Simulation summary

Langmuir–Hinshelwood step cyclo[C(CHCH)CH(O)CHCHCHCH](a) + O(a) → cyclo[C(CHC)CH(O)CHCHCHCH](a) + OH(a) over Ru(10-15) by optB88-vdW//rev-vdW-DF2 (remark: the same calculation in rev-vdW-DF2 missed its lab check) -> E$_a$ relative to separately adsorbed reactants 1.31 eV
the reaction MoF2* + H* → MoF* + HF* on Mo(321) by rev-vdW-DF2 (remark: this method missed its lab check; the path may rise further; only an estimate, as no saddle converged) -> E$_a$ relative to separately adsorbed reactants 2.05 eV